ωB97X-D3(BJ) predicts that an intermediate of the gas-phase reaction Mo(N(CH3)2)4 + cyclo[NHSiH2NHSiH2] → Mo(NHSiH2NHSiH2N(CH3)2)(N(CH3)2)3 (singlet, with both the old and the new bonds; second reactant: a molecular model of a silazane ring of two Si; surface modeled: silicon nitride) has a Mo-N distance (bond that the reaction breaks) of 2.22 Å, a Mo-N Mayer bond order (bond that the reaction breaks) of 0.44, a Si-N distance (bond that the reaction breaks) of 2.00 Å, a Si-N Mayer bond order (bond that the reaction breaks) of 0.63, a Mo-N distance (bond that the reaction forms) of 2.23 Å and a Mo-N Mayer bond order (bond that the reaction forms) of 0.46.
PBE0-D3(BJ)//ωB97X-D3(BJ) gives the protolytic elimination of HI from MoI₄ + H₂O₂ to form Mo(OOH)I₃ in the gas phase (remark: the same calculation in ωB97M-V missed its lab check on activation energies) an activation enthalpy at 298 K (from separated reactants, triplet path) of 26.5 kJ/mol.
PBEsol on HSE06 geometries gives a Ga_Si-Niᵢ pair in Si-I (charge 0, spin 1/2, about Cs symmetry, nucleus: Si with 1 Ni at 2.33 Å, 3 Si at 2.34 to 2.37 Å and 1 Ga at 2.55 Å, 2.33 Å from the atom with the most spin, mean of 2 alike) (remark: the isotropic part lacks core polarization) an isotropic ²⁹Si hyperfine coupling a of -5.80 MHz and an axial ²⁹Si hyperfine coupling b (A∥ = a + 2b) of -8.37 MHz.
r²SCAN gives an unsupported (100) film with a thickness of 1.1 nm, made of CoSi (space group P2₁3) (20-atomic-layer slab, both sides Co/Si-terminated and cleaved 0.87 Å above the next Co/Si plane, top side covered by an ordered Cl overlayer (5.2 atoms nm⁻²), at 300 K, current parallel to the more conductive in-plane <100> axis, atomic-sphere projection) (remark: magnetic here, unlike the bulk, perhaps spuriously; functionals differ widely on its moments) a share of the ballistic conductance (layer 12 from the top, Co) of 8.9 %, a share of the ballistic conductance (layer 13 from the top, Co) of 11.1 %, a share of the ballistic conductance (layer 14 from the top, Si) of 0.8 %, a share of the ballistic conductance (layer 15 from the top, Si) of 0.6 %, a share of the ballistic conductance (layer 16 from the top, Co) of 9.4 % and a share of the ballistic conductance (layer 17 from the top, Co) of 16.4 %.
PBEsol on HSE06 geometries gives interstitial H next to interstitial H in θ-Al2O3 (space group C2/m) (charge +1, spin 1/2, about C1 symmetry, nucleus: O with 1 H at 1.55 Å and 3 Al at 1.78 to 1.93 Å, 1.55 Å from the atom with the most spin) (remark: this charge is never the stable one) an isotropic ¹⁷O hyperfine coupling a of -112 MHz, an axial ¹⁷O hyperfine coupling b (A∥ = a + 2b) of -28.3 MHz, a quadrupole coupling eQVzz/h of ¹⁷O of -0.66 MHz and a net spin on the atom (in its Voronoi cell) of 0.176 electrons.
LAK predicts that Nb7B4C4 (space group Immm) (r2SCAN structure, axes a < b < c) has a ballistic conductance per area (across the (001) plane) of 0.158 ×10¹⁵ S/m², a ballistic conductance per area (across the (100) plane) of 0.473 ×10¹⁵ S/m², a ballistic conductance per area (across the (010) plane) of 0.422 ×10¹⁵ S/m², a ballistic conductance per area (across the (110) plane) of 0.431 ×10¹⁵ S/m², a ballistic conductance per area (across the (101) plane) of 0.471 ×10¹⁵ S/m² and a ballistic conductance per area (across the (011) plane) of 0.421 ×10¹⁵ S/m².
r2SCAN on r2SCAN+rVV10 geometries gives a Ti atom (in Cl3Ti; bonded to 3 Cl, and to 2 O of the surface) of the adsorbed product of the step O-H* + TiCl4 → O-TiCl3* + HCl on ZrO₂(1̄11) (monoclinic, hydroxylated, bridging OH at 4.5 nm⁻²) (areal coverage of 0.75 per square nanometer) (remark: the product may have lower forms; less sure, as electrons probably drifted into a level that the hole pulls down) a Bader charge of Ti (with the core hole, counting its charge) of 1.87 e and an adsorbate's gain of Bader electrons with the core hole (which overstates the charge transfer) of 0.64.
optB88-vdW//rev-vdW-DF2 predicts that atomic hydrogen on the silicon-terminated (112) face of tetragonal WSi₂ precovered with iodine at 5.6 atoms/nm² (1.24 nm² surface supercell) (remark: the same calculation in rev-vdW-DF2 missed its lab check on clean surfaces; the surface itself rearranges; the layer has a lower arrangement that the search missed; may include a further rebuilding of the surface) has a formation energy (against H2(g)) of -0.19 eV and a change in adsorption energy from the clean surface (positive if weaker) of 0.39 eV.
r2SCAN+rVV10 predicts that Ca:Hf₀.₅Zr₀.₅O₂ in the antipolar Pbca phase, 6.25 cation% Ca, with compensating V_O on 3.12% of O sites (film constrained in plane to the (001) net of the polar phase, biaxially strained by +2%, own lowest-energy orientation, alloy modeled by one Hf₁₅Zr₁₅Ca₂O₆₂ SQS) (remark: not checked against measurements) has a shortest edge of the pseudocubic cell of 4.950 Å, a middle edge of the pseudocubic cell of 5.146 Å and a longest edge of the pseudocubic cell of 5.362 Å.
harmonic transition-state theory on r2SCAN+rVV10//rev-vdW-DF2 predicts that the reaction TiCpCl3* → Ti(cyclo[CCHCHCHCH])Cl3* + H* on Al-terminated γ-TiAl(110) precovered with 17.5 Al per nm² (1.37 nm² cell) (remark: the same calculation in rev-vdW-DF2 missed its lab check on clean surfaces' barriers; the barrier may be too low, as DFT didn't follow the whole path; the saddle is mainly another motion than the bond's breaking; the slab's lower magnetic state isn't used; may be too fast, as any rise to the separated fragments isn't counted) has a log10 of the reaction probability per collision from the gas (300 °C) of -5.3.
optB86b-vdW gives a bilayer of α-In2Se3-type In2S3 (fourfold side up) on α-In2Se3-type In2S3 (fourfold side down) sliding from AbBcA BaCcB to AbBcA CbAaC stacking (at +4% biaxial strain, sites lettered from the bottom, anions in capitals) (remark: not checked against measurements) a lattice constant (fixed at the lone layer's with this strain) of 4.038 Å, a change in the electrostatic potential step (vacuum above minus below) of 18.3 mV, a switchable 2D polarization (half the magnitude of the change in the vertical dipole per area) of 0.081 pC/m, a peak interlayer shear stress of 476 MPa, a 2D elastic constant C11 of one layer of 59.5 N/m and a 2D elastic constant C12 of one layer of 21.6 N/m.
rev-vdW-DF2//r2SCAN+rVV10 predicts that the reaction In* + en(g) → In(en)* (en = ethylenediamine) at a top In atom (originally bonded to 3 O and 3 F) on F-covered bixbyite In₂O₃(111) with 3.4 F atoms per nm² (surface unit cell of 1.78 nm²) (remark: not checked against measurements) has a reaction energy of the ligand's uptake of -1.35 eV.
DD-RSH-CAM gives the point defect Ba_Sr in cubic SrTiO₃ (space group Pm3̄m) a distance from the Ba atom to its nearest neighbour, O (charge 0) of 2.79 Å and a displacement of the Ba atom from the lattice site (charge 0) of 0.00 Å.
r2SCAN+rVV10 on r2SCAN geometries predicts that an extra Ge atom in organosilicate glass (SiCOH) with CH2 as a quarter of its bridges (charge 0, mean over cells' lowest sites) (remark: not checked against measurements; the glass is a bond-switching model) has a solution energy (against bulk Ge) of 1.97 eV and a solution energy (against a free Ge atom) of -2.09 eV.
HSE06 ΔSCF on r2SCAN geometries gives a Be_In-O_P pair in ZB InP (charge 0, atom: In with 1 O at 2.18 Å and 3 P at 2.56 to 2.58 Å, 2.2 Å from the defect) (remark: such values missed their lab check, which had only other elements; one k-point can split like atoms by about 0.3 eV) a core-level In 3d binding-energy shift (relative to the perfect crystal) of 0.26 eV.
TASK on r2SCAN geometries predicts that diamond (space group Fd-3m) doped with 0.781 at.% substitutional antimony on carbon sites (1.4×10²¹ atoms/cm³) (neutral dopants in a periodic supercell, undoped r2SCAN lattice parameters, without SOC) (remark: not checked against measurements) has a number of free electrons per dopant of 1.
r2SCAN + T-matrix and Boltzmann transport predicts that the point defect P_O in m-HfO₂ (O_3c site, defect charge -1, off-site relaxation of P, n_def = 1×10²⁰ cm⁻³, without scattering by free carriers) (remark: this method missed its lab check on dopants that give free carriers; the defect's scattering is probably a little low; the host's anharmonic force constants fit less well than usual) has a mean phonon-defect scattering rate (1.5 THz) of 5.7 ns⁻¹, a mean phonon-defect scattering rate (2 THz) of 34 ns⁻¹, a mean phonon-defect scattering rate (3 THz) of 81 ns⁻¹, a mean phonon-defect scattering rate (4 THz) of 81 ns⁻¹, a mean phonon-defect scattering rate (6 THz) of 130 ns⁻¹ and a mean phonon-defect scattering rate (8 THz) of 150 ns⁻¹.
HISS + transition-state theory with a kT/h prefactor predicts that the oxygen vacancy near the interface between amorphous Al₂O₃ and SnO(001) (6.0 Å into the amorphous Al2O3 from interface 1, total charge 0, reaction: the O vacancy + H2 → 2 H on its cations) (remark: one path at one site in one model; not checked against measurements) has a log10 of the zero-point-corrected forward rate per second (at 125 °C) of 6.8, a log10 of the zero-point-corrected forward rate per second (at 400 °C) of 9.5, a log10 of the zero-point-corrected reverse rate per second (at 125 °C) of -14.1 and a log10 of the zero-point-corrected reverse rate per second (at 400 °C) of -2.8.
r²SCAN gives an unsupported (110) film with a thickness of 2.94 nm, made of MoSi₂ (space group I4/mmm) (13 atomic layers thick, top surface covered by an ordered oxygen overlayer at 5.6 atoms nm⁻², T = 300 K, current ∥ [11̄1̄], from atomic-sphere projections) a share of the ballistic conductance (on the adsorbed O) of 2.1 %, a share of the ballistic conductance (layer 1 from the top, Mo/Si) of 18.9 %, a share of the ballistic conductance (layer 2 from the top, Mo/Si) of 5.9 %, a share of the ballistic conductance (layer 3 from the top, Mo/Si) of 4.6 %, a share of the ballistic conductance (layer 4 from the top, Mo/Si) of 4.5 % and a share of the ballistic conductance (layer 5 from the top, Mo/Si) of 4.1 %.
PBEsol (partly with r2SCAN force constants) + T-matrix and Boltzmann transport gives the point defect Cu_Si in 4H-SiC (4H, hex. Si site, net charge -2, 1 unpaired spin, 1E+20 defects/cc, excl. free-carrier scattering, orientation avg.) (remark: the same calculation in r2SCAN missed its lab check on dopants that give free carriers; the defect's scattering is probably a little low; leaves out scattering by the defect's spin or reorientation; rough, as its electronic state depends on the k-points; sensitive to a small gap between the defect's levels) a lattice thermal conductivity at 300 K (with only the defect's force-constant change) of 158 W/(m K).
binary-encounter-Bethe (BEB) theory on G0W0 levels//ωB97X-D3(BJ) predicts that gaseous InMe2(OSiMe3) (name: dimethyl(trimethylsiloxo)indium) (remark: this method missed its lab check) has a peak total electron-impact ionization cross section of 26.0 Å².
PBEsol on HSE06 geometries gives a Si_N-Ti_Si pair in β-Si₃N₄ (space group P6₃/m) (q = +2, S = 3/2, 3-fold coordinated N site with a mean Si–N distance of 1.74 Å, approximate Cs symmetry) (remark: the ground state is unsure) a net spin on all the N atoms of 0.40 electrons, a net spin on all the Si atoms of 0.54 electrons and a net spin on all the Ti atoms of 2.06 electrons.
r²SCAN gives a Fe_Ga-Zn_Ga pair in wurtzite GaN (space group P6₃mc) (total spin moment of 4 μB in the 0 charge state and 5 μB in the -1 charge state, with a metastable structure in the 0 charge state) (remark: such values missed their lab check) a relaxation energy (charge 0, from the geometry of charge -1) of 0.32 eV, a Huang Rhys factor (charge 0, from the geometry of charge -1) of 6.1, an effective phonon energy (charge 0, along the 0/-1 configuration coordinate) of 40 meV, a relaxation energy (charge -1, from the geometry of charge 0) of 0.43 eV, a Huang Rhys factor (charge -1, from the geometry of charge 0) of 7.5 and an effective phonon energy (charge -1, along the 0/-1 configuration coordinate) of 48 meV.
r²SCAN predicts that an H atom (neighbours Zn at 1.74 Å (which has 4 O), Zn at 1.80 Å (4 O); nearest O at 2.55 and 2.60 Å) at an O vacancy with one H 2.8 Å away (charge 0; as H on metal; the missing O was bonded to 1 In, 1 Ga and 2 Zn; the metals nearest to the vacant site are Ga at 2.0 Å, In at 2.0 Å, Zn at 2.2 Å, Zn at 2.5 Å and In at 3.6 Å) in amorphous In-Ga-Zn oxide (In:Ga:Zn = 3:2:1) (remark: a learned potential made the glass; it may ionize in a larger cell; this form is never the stable one in HSE06) has a net s spin on the atom (in its PAW sphere) of 0.028 electrons.